With DFT-LDA, we obtain for CdZn₂S₂Se (space group I4̄m2) a V/N of 21.1 Å3/atom. With r2SCAN meta-GGA, we obtain for Ga₃Bi₃Te₄Se₂ (space group P1̄) a formation energy per atom of -0.24 eV per atom. With r2SCAN meta-GGA, we obtain for V2Al (space group I4/mmm) (remark: without LO-TO splitting) an ω_max(Γ) of 356 cm⁻¹. With r2SCAN+SOC, we obtain for W₂Co₃Al (space group Cmmm) ((001) in-plane biaxial strain of -2.4%) a near-Fermi-level density of states (DOS, window half-width ≈ 0.2 eV) of 0.778 states/eV per atom, a ΔE vs. the undeformed cell of 21.92 meV atom⁻¹ and a ⟨σ∥⟩ (tension positive) of -11.63 GPa. Calculations on BaSr₅S₂Se₄ (space group C2/m) with PET-OMAD-S (machine-learned potential) yield a K0 of 45 GPa. With DFT-LDA, we obtain for HfTiS2Se2 (space group P1) a V/N of 20.5 Å3/atom. With MACE-MPA-0 (machine-learned potential), we obtain for Nb₂Ru (space group P3̄m1) a K0 of 230 GPa. Calculations on Pt₃TeSe₅ (space group R3) with rVV10 (remark: without LO-TO splitting) yield an ω_max(Γ) of 197 cm⁻¹. With HSE06 hybrid DFT, we obtain for MoZrSnSe₆ (space group R3) (remark: doubtful: it includes the strain energy of another functional's geometry) a formation energy per atom of -0.66 eV per atom. With r2SCAN meta-GGA, we obtain for Rb₂MgGeTe₄ (space group I4̄2m) ((100) in-plane biaxial strain of -1.6%) (remark: doubtful) a mean clamped-ion dielectric constant of 5.819 and a directionally averaged long-wavelength refractive index of 2.412. With HSE06 hybrid DFT, we obtain for Ag₂RhCu (space group P4mm) (in the Ir₂RhCu lattice) a near-Fermi-level density of states (DOS, window half-width ≈ 0.2 eV) of 0.547 states/eV per atom and an average Fermi velocity of 5.330 10⁵ m/s. Calculations on InAl₃PAs₃ (space group Pmm2) (under 4 GPa pressure) with DFT (PBEsol) yield a V/N of 22.3 Å3/atom.